Q: What does r2SCAN give for the (100) surface plane of beta-SnWO₄ (terminated by O over O, from the bulk band edges)?
A: The CBM depth below vacuum is 3.5 eV.

Q: What does r2SCAN with HSE06 band edges give for samarium on the aluminum site in ordered AlAs0.5P0.5 (P-4m2, no. 115) (growth conditions giving the lowest defect formation energy)?
A: The defect formation enthalpy with the Fermi energy at midgap is 2.35 eV.

Task: estimate the r2SCAN result for the (110) surface plane of ZrS (P4/nmm, #129) (terminated by ZrS over ZrS).
Answer: specific surface energy 0.7 J/m^2

Q: What does r2SCAN+rVV10 with HSE06 band edges give for a Se antisite on the Zn site (SeZn) in MgZnSe₂ (I4̄2d, #122) (remark: further charges may be stable)?
A: The number of unpaired electrons (q = +2) is 0.00, the number of unpaired electrons (q = +1) is 1, the number of unpaired electrons (q = 0) is 0.00 and the number of unpaired electrons (q = -2) is 0.00.

Q: What does r2SCAN+rVV10 give for InGa3As4 (P-43m)?
A: The ΔH_f is -0.4 eV per atom.

Task: estimate the r2SCAN with HSE06 band edges result for S replacing O (SO) in rutile GeO₂ (P4₂/mnm, #136) (remark: further charges may be stable).
Answer: charge-state transition level (+1/0) referenced to the VBM 1.53 eV and donor ionization energy (+1/0) 2.21 eV

Task: estimate the r2SCAN result for orthorhombic Cu₂GeSe₃ (Imm2, #44).
Answer: nearest-neighbour bond length d(Ge–Se) 2.37 Å and nearest-neighbour bond length d(Cu–Se) 2.39 Å

Task: estimate the r2SCAN+U result for the (110) surface plane of dittmarite-type KNiPO₄·H₂O (terminated by H over O and O).
Answer: atom-projected moment m of the Ni atoms closest to the surface 1.66 Bohr magnetons

Task: estimate the r2SCAN result for the (001) surface plane of Eu₂Rh₅B₄ (Fmmm, #69) (terminated by 3 Rh over 2 B).
Answer: WF 4.3 eV

Q: What does r2SCAN give for the (101) surface of BaCu2Sb2 (I4/mmm) (ending in Sb over Cu, Ba and Sb)?
A: The specific surface energy is 0.6 J/m^2.

Q: What does r2SCAN+rVV10 give for the (102̄) surface plane of β-V₂O₅ (terminated by a half-occupied layer of O over O (out of VO), O, V, V (out of VO), a half-occupied layer of O and O)?
A: The direction-averaged surface stress (tensile positive) is 0.5 N/m.

Task: estimate the HSE06 result for the (100) surface plane of CaNbF₆ (C2/m, #12) (terminated by F over CaNbF₄, from the bulk band edges).
Answer: ionisation energy 5.7 eV

Q: What does HSE06 give for F on O's site in In3GaO6 (Ia-3) (remark: further charges may be stable)?
A: The charge-state transition level (+1/0) referenced to the VBM is 2.72 eV and the donor ionization energy (+1/0) is 0.02 eV.

Task: estimate the DD-RSH-CAM result for interstitial S (Sᵢ) in YPSe₃S (P1̄, #2).
Answer: charge-state transition level (+2/0) referenced to the VBM 0.34 eV and charge-state transition level (+2/0) under the CBM 2.25 eV

Q: What does r2SCAN give for the (10-11) surface of Ca3SeS2 (P-3m1) (ending in half a plane of Se over Ca)?
A: The specific surface energy is 0.8 J/m^2.

Task: estimate the r2SCAN+rVV10 result for a disordered solid solution of Ga₀.₁₁₁In₀.₈₈₉As (F4̄3m, #216).
Answer: average indium–arsenic nearest-neighbour (NN) separation 2.63 Å and average gallium–arsenic nearest-neighbour (NN) separation 2.48 Å

Q: What does r2SCAN with HSE06 band edges give for La replacing Sr (LaSr) in SrBi₆O₄(PO₄)₄ (P1̄, #2) (in the growth that favours it most)?
A: The defect formation enthalpy with the Fermi energy at midgap is -0.96 eV.

Q: What does HSE06 give for a Zr–vacancy defect pair (ZrLa–VO) in hexagonal La₂O₃ (remark: a level of Zr_La(0) may be missing)?
A: The binding energy E_b (neutral pair from neutral constituents, > 0 is attractive) is 0.12 eV.

Q: What does r2SCAN+rVV10 with HSE06 band edges give for Te on O's site in ZrOTe (P4/nmm) (in the growth that favours it most) (remark: further charges may be stable)?
A: The E_f(q = 0, E_F = E_VBM) is 5.54 eV.

Q: What does r2SCAN give for an isolated V solute atom in NiSi₂ (Fm3̄m, #225) (remark: it replaces Si; with a chemical potential of -0.1 eV for the replaced atom)?
A: The heat of solution ΔH_sol from the pure element is -0.16 eV.

Task: estimate the HSE06 result for the (100) surface of Cu2ZnSnSe2S2 (Fmm2) (ending in Cu2S2 over ZnSnSe2, from the bulk band edges).
Answer: CBM depth below vacuum 5.2 eV

Q: What does r2SCAN+rVV10 give for the (201̄) surface plane of Sb₂Te₃ (C2/m, #12) (terminated by Te over Sb)?
A: The outward relaxation of surface Te atoms relative to the slab center is 0.11 Å.

Task: estimate the r2SCAN+U result for Y₂Fe₂O₇ (Fd3̄m, #227).
Answer: magnetization M 0.7 μB/atom

Q: What does r2SCAN give for the (110) surface plane of Ca₂Ir₂Ge (C2/c, #15) (terminated by Ca over Ir)?
A: The direction-averaged surface stress (tensile positive) is 1.2 N/m.